DFT results

compound	space group	method	result	measured
V4Ni2ZnB4	Immm	r²SCAN	density 6.72 g/cm^3; crystal binding energy relative to isolated atoms 5.58 eV per atom; electronic density of states at the Fermi level N(EF) 0.56 per eV per atom	-
tungsten disulphide	C2/m	PBE	density 6.22 g/cm^3; energy relative to competing phases 178 meV atom⁻¹; crystal binding energy relative to isolated atoms 5.49 eV per atom; electronic density of states at the Fermi level N(EF) 0.26 per eV per atom	WS2 (P63/mmc): cohesive energy 5.71 eV per atom (heats of formation); WS2 (tungstenite, hexagonal, P63/mmc): density 7.5 g/cm³ (283 K)